monoclinic Mn2O(BO3) (P21/c), (010) facet, on: cation / r²SCAN+U (remark: with the H2O split) / H2O adsorption energy at a metal or metalloid cation site: -2.03 eV / E_ads(CO) − E_ads(H2O) on a metal or metalloid ion: 1.53 eV
NiWO4 (P2/c), (010) surface, on: cation, u: Ni 0 / r²SCAN+U with 0 eV on Ni / H2O adsorption energy at a metal or metalloid cation site: -0.99 eV / NH3 adsorption energy at a metal or metalloid cation site: -1.25 eV / E_ads(H2O) − E_ads(NH3) on a metal or metalloid ion: 0.26 eV